A neutral cadmium-site vacancy (site 7 of 8) in ordered CdS<sub>0.75</sub>Se<sub>0.125</sub>Te<sub>0.125</sub> (space group R3m, No. 160) (48-atom cell) was studied in r²SCAN, where its calculated widest gap near the Fermi level equals 0.868 eV and its calculated gap between filled and empty levels equals 0.000 eV.